Computed values

When Mo₂NbS₃Se₃ (No. 156) (under uniaxial strain of +0.5% in the [11̄00] direction) is calculated with r2SCAN+D3(BJ), the D(E) averaged from about 0.2 eV below to about 0.2 eV above E_F is 0.304 states/eV per atom, the strain energy E_s is 0.249 meV atom⁻¹ and the tension-positive uniaxial stress is 0.874 GPa.
We ran DFT (PBEsol) on K₄Na₂PBi (No. 187) (cell parameters taken from K₄Na₂AsBi) and found that its mean nearest-neighbor separation is 3.287 angstrom and its mean distance d_avg of the 11 nearest atoms from the P site is 3.452 angstrom.
We ran hybrid DFT (HSE06) on Cr5B3 (I4/mcm) (+2.25% shear strain between [001] and [100]) and found that its D(E) averaged from about 0.4 eV below to about 0.4 eV above E_F is 0.518 states/eV per atom, its strain energy E_s is 3.326 meV atom⁻¹ and its stress in shear is 5.343 GPa.
We ran DFT (PBEsol) on D023 Pd₃Mn (-1.5% (001) biaxial strain) and found that its D(E) averaged from about 0.2 eV below to about 0.2 eV above E_F is 0.941 states/eV per atom, its spin polarization around the Fermi energy is -1.30 %, its max. atomic spin moment m_s is 3.855 μB, its strain energy E_s is 3.496 meV atom⁻¹ and its average in-plane stress (tensile positive) is -2.871 GPa. In experiments on unstrained Pd3Mn (long-period Cu3Au-type superlattice, I4/mmm), the ordered moment is 4.1 μB (powder, for Mn, neutron diffraction).
We ran PET-OMat-S (machine-learned potential) on Zr₃SiN (No. 63) and found that its incompressibility is 155 GPa.
When sulfur (S) (No. 154) (under an applied pressure of 1 GPa) is calculated with HSE06+D3, the dilatation ΔV/V is -10.79 %.
When ordered Cd₀.₅Zn₀.₅Se₀.₇₅Te₀.₂₅ (No. 5) (-1% (001) biaxial strain) is calculated with DFT (r2SCAN) (remark: doubtful: the result may have an error that comes from the set-up or the analysis), the hole conductivity effective mass (directional harmonic mean) is 0.255 m₀.
When Pd₆Ca₂B (No. 225) is calculated with DFT (PBEsol), the mass per unit volume is 8.667 g/cm^3, the mean nearest-neighbor separation is 2.289 angstrom, the lattice parameter a is 8.238 angstrom and the mean distance d_avg of the 12 nearest atoms from the Ca site is 2.913 angstrom.
We ran DFT (LDA) on cobalt oxyfluoride (CoOF) (No. 92) (90-degree spiral spin configuration) (remark: doubtful) and found that its total energy relative to the calculation initialised with parallel magnetic moments is 20.63 meV per Co atom.
When TlAg₂CsSe₂ (No. 164) is calculated with DFT (r2SCAN), the lowest optical phonon frequency at Γ (imaginary shown as negative) is 39.60 cm⁻¹.
We ran PBEsol+D3(BJ) on Rb₃SbF₆ (No. 146) (under biaxial strain of +2% in the (0001) plane, other dimensions fixed) (remark: doubtful) and found that its hole conductivity effective mass (directional harmonic mean) is 7.090 m₀.
We ran DFT (PBEsol) on ordered Ba₁.₅Ca₀.₅Ag₂SeTeF₂ (No. 107) (+0.8% (001) biaxial strain) and found that its strain energy E_s is 0.489 meV atom⁻¹ and its average in-plane stress (tensile positive) is 0.439 GPa.